DFT results

When the initial uptake of (1-ethyl-1,4-cyclohexadiene)(ethylbenzene)ruthenium after the inhibitor ethanol (100 Pa; a full layer wherever it stays) on uncovered TiN(100) compared with amorphous SiO2 having an OH density of 4.1 nm⁻² (precursor pressure of 10 Pa) is calculated with transition-state theory on optB88-vdW//r²SCAN+rVV10 (no better than guessing on published processes) (remark: r2SCAN+rVV10 missed its lab check on sticking probabilities; first steps on ideal surfaces, not a film's selectivity; one patch of a glass that a learned potential made; the limits are for a further step that takes 1 s or no time; the reference surface relaxed to a lower form; the slab has a lower form; this approach missed its lab check on selectivity; uptake on SiO2 is rough; uptake on TiN(100) may be too low), the lower bound of log10 of the TiN(100)-to-SiO2 uptake-rate ratio at 250 °C is -55.4, the lower bound of log10 of the TiN(100)-to-SiO2 uptake-rate ratio at 350 °C is -47.3, the upper bound on log10(r_TiN(100)/r_SiO2) at 250 °C is -50.9 and the upper bound on log10(r_TiN(100)/r_SiO2) at 350 °C is -41.5.